Computed values

1. Fe6 cluster adsorbed on clean GaN(10-10), most favorable adsorption geometry found, cluster unreacted with the surface: rev-vdW-DF2 (remark: the same calculation in r2SCAN+rVV10 missed its lab check; the intact adatom is only metastable; a larger cell may hold a lower, longer shape; the flat form isn't level) cluster binding energy per atom vs. separated adatoms on the surface (positive = bound) 1.06 eV, E_detach (one atom to an isolated adatom) 1.12 eV
2. B on Si's site with added H near the interface of SiO2 on Si(001) (model 3), 7.7 Å into the Si from interface 1: hybrid DFT (HSE06) (remark: one site in one model) total spin magnetic moment (q = -1) 1 μ_B, Hirshfeld spin population of the most spin-polarized atom, Si, charge state -1 0.23 μ_B
3. non-crystalline In-Ga oxide of metal composition In:Ga = 1:2, O atom (neighbours Ga at 1.84 Å (which has 4 O), In at 2.02 Å (4 O), In at 2.25 Å (4 O); 3.62 Å from the defect) at an O vacancy holding one H (charge -1; as H on metal; the missing O was bonded to 1 In and 2 Ga; nearest metals Ga at 1.6 Å, In at 1.7 Å, Ga at 2.1 Å, Ga at 3.2 Å and Ga at 3.8 Å): DFT (r2SCAN) (remark: not checked against measurements; a learned potential made the glass; metals trap two of the electrons, and in HSE06 such forms are almost never as stable as charge +1; without the cell's charged background, about 0.2 eV higher per unit of positive charge; with the core hole its sign may differ) O 1s BE shift (initial state only) vs. mean O BE of the defect-free film 0.09 eV, initial-state O 1s core-level binding energy shift relative to the same atom in the defect-free structure -0.59 eV
4. cluster of 5 Re atoms on Si(111) with each top Si atom bonded to one CH3, energetically best mounded or standing shape: r²SCAN+rVV10 shortest Re-Re internuclear distance in the cluster 2.27 Å, shortest adsorbate–H(surface) distance 2.04 Å, Q_Bader of the cluster 0.22 e, net Hirshfeld spin moment of the cluster 3.1 μ_B, cluster–support adhesion energy, E_adh (gas-phase cluster fixed in the adsorbed geometry as reference, positive for binding) 1.31 eV
5. amorphous InGaZnO_x (In/Ga/Zn molar ratio 2/3/1), Zn atom (bonded to 4 O at 1.89 to 2.34 Å), no defects, quench #3: HSE06 on r²SCAN geometries (remark: such values missed their lab check; a learned potential made the glass) electric quadrupole interaction constant C_Q(⁶⁷Zn) 30.0 MHz
6. bixbyite In2O3 in No. 206, magnesium on the indium site, In site with 6 O ligands, mean bond length 2.19 Å, net spin moment 1 μB when the charge is 0 and 0 μB when it is -1, metastable geometry at charge -1: hybrid DFT (HSE06) (remark: the same atoms are lower as another defect; the host also self-traps holes; from an extrapolated curve; such barriers missed their lab check, and real ones can be far lower) classical thermal barrier for hole capture from the 1D configuration-coordinate model, starting charge state -1 0.00 eV, ΔEb for h⁺ capture (Marcus), initial charge state -1 0.02 eV
7. B4C in No. 8, manganese in an interstitial position: hybrid DFT (HSE06) minimum Mn–B interatomic distance in charge state +2 2.04 Å, minimum Mn–B interatomic distance in charge state +1 2.03 Å, minimum Mn–B interatomic distance in charge state 0 1.95 Å, minimum Mn–B interatomic distance in charge state -1 1.90 Å, minimum Mn–B interatomic distance in charge state -2 1.91 Å
8. O_i near the Al2O3/4H-SiC(0001) interface, 5.0 Å into 4H-SiC from interface 2, C face (000-1) of 4H-SiC against Al2O3, bonded to 1 C + 2 Si at charge +2 and to 3 Si at charge -2: TASK (remark: one site in one model; the same calculation in HSE06 missed its lab check) U_eff = E(q+1) + E(q−1) − 2E(q) at q = +1 0.27 eV